DFT results

Calculations on Co3AlFe2 [P-3m1] with PET-OMat-S (machine-learned potential) yield a K0 of 187 GPa.
With PET-OMat-S (machine-learned potential), we obtain for HfZrN2 [P-6m2] a K0 of 237 GPa.
With SevenNet-0 (machine-learned potential), we obtain for PtNiAl2 [I4/mmm] a K0 of 160 GPa.
Calculations on TiMoS4 [Cm] with LDA yield a K0 of 68 GPa.
With GFN1-xTB (tight binding), we obtain for altaite (PbTe) a K0 of 98 GPa. When it is measured, the bulk modulus is 40.1 GPa.
With PBEsol, we obtain for SnSiGeO6 [P1] a K0 of 29 GPa.
With LDA, we obtain for HgZnSeTe [P3m1] a K0 of 54 GPa.
With BLYP, we obtain for Nowotny–Juza LiZnP a K0 of 55 GPa.
Calculations on wurtzite AlAs [P63mc] with PBEsol yield a K0 of 72 GPa. In the lab, AlAs (zincblende, F-43m) shows a bulk modulus of 77 GPa.
Calculations on MgCdGa4O8 [F-43m] with LDA yield a K0 of 184 GPa.
With PBE, we obtain for Al2PSb [P3m1] a K0 of 61 GPa.
With r2SCAN, we obtain for Al4As3P [P-43m] a K0 of 80 GPa.
Calculations on InGaAlAs3 [P3m1] with revPBE yield a K0 of 53 GPa.
With LDA, we obtain for Ge-I a K0 of 73 GPa. In the lab, it shows a bulk modulus of 75 GPa (4-coordinated).
Calculations on TiSnP2N6 [Imm2] with r2SCAN yield a K0 of 178 GPa.
Calculations on InGaPAs [Pmm2] with LDA yield a K0 of 72 GPa.